With r2SCAN meta-GGA, we obtain for MnAl2GeO6 (space group #146) (on the lattice of MnAl2SnO6) a compression modulus of 167 GPa.